PET-OMat-S (machine-learned potential) run on Ba2Sn3 (Immm), (010) in-plane biaxial strain of +1.6% finished: ΔE vs. the undeformed cell = 3.577 meV per atom, ⟨σ∥⟩ (tension positive) = 0.912 GPa
MACE-MPA-0 (machine-learned potential) run on CoCuGeSi (Pm), +1.6% uniaxial deformation along [010], cell otherwise fixed finished: ΔE vs. the undeformed cell = 1.372 meV per atom, tension-positive uniaxial stress = 2.083 GPa
GFN1-xTB (tight binding) run on Ni3PdSi4 (Pm), +2.4% strain applied along the [010] axis (remark: doubtful: it relaxed to a cell whose proportions differ from the given one's by over 8%) finished: ΔE vs. the undeformed cell = 1.649 meV per atom, tension-positive uniaxial stress = 1.520 GPa
GGA-PBE run on CdO2Zn (P-4m2), -1.5% strain applied along the [100] axis finished: ΔE vs. the undeformed cell = 0.873 meV per atom, tension-positive uniaxial stress = -1.238 GPa
CHGNet 0.3.0 (machine-learned potential) run on CoNi3Si4 (Pm), +3% uniaxial deformation along [010], cell otherwise fixed (remark: doubtful: it relaxed to a cell whose proportions differ from the given one's by over 8%) finished: ΔE vs. the undeformed cell = 6.464 meV per atom, tension-positive uniaxial stress = 5.753 GPa
PET-OMAD-S (machine-learned potential) run on BIn4P5 (Cm), (001) in-plane biaxial strain of -1% finished: ΔE vs. the undeformed cell = 1.620 meV per atom, ⟨σ∥⟩ (tension positive) = -1.207 GPa
PET-OMat-S (machine-learned potential) run on CdMgO4Zn2 (Cm), -3% strain applied along the [010] axis finished: ΔE vs. the undeformed cell = 4.074 meV per atom, tension-positive uniaxial stress = -3.227 GPa
revPBE run on AuO2Rb (Cmcm), (001) in-plane biaxial strain of +2.4% finished: ΔE vs. the undeformed cell = 4.058 meV per atom, ⟨σ∥⟩ (tension positive) = 1.027 GPa
PET-MAD-S 1.6 (machine-learned potential) run on PtSeTeZn (P4/mmm), +2.4% strain applied along the [110] axis finished: ΔE vs. the undeformed cell = 5.589 meV per atom, tension-positive uniaxial stress = 3.510 GPa
PET-OMat-S (machine-learned potential) run on NiPd (P-3m1), -2.25% uniaxial deformation along [1-100], cell otherwise fixed finished: ΔE vs. the undeformed cell = 5.743 meV per atom, tension-positive uniaxial stress = -6.347 GPa
DFT-LDA run on Cd6SSeTe4 (P3), -2.4% strain applied along the [1-100] axis finished: ΔE vs. the undeformed cell = 2.621 meV per atom, tension-positive uniaxial stress = -1.088 GPa
PET-OMAD-S (machine-learned potential) run on CGe3Si2 (Cm), +4.5% shear deformation between [001] and [010] (remark: doubtful: the cells may differ in a second way, such as a distortion that only some of them made, so their differences needn't come from the stated change) finished: ΔE vs. the undeformed cell = 4.875 meV per atom
GFN1-xTB (tight binding) run on famatinite-type AlAs4Ga3, +3% uniaxial deformation along [100], cell otherwise fixed finished: ΔE vs. the undeformed cell = 5.166 meV per atom, tension-positive uniaxial stress = 2.367 GPa
GGA-PBE run on CuNaO (I4/mmm), (001) in-plane biaxial strain of -3.6% finished: ΔE vs. the undeformed cell = 18.05 meV per atom
GGA-PBE run on Sb2Te3, nanosheet, biaxially strained in plane by -0.5% finished: ΔE vs. the undeformed cell = 0.530 meV per atom, avg. in-plane σ2D (tension > 0) = -0.385 N/m
PET-OMat-S+D3(BJ) (machine-learned potential) run on Mo4SSe7 (Cm), +1.6% uniaxial strain along [010] finished: ΔE vs. the undeformed cell = 2.435 meV per atom, tension-positive uniaxial stress = 2.442 GPa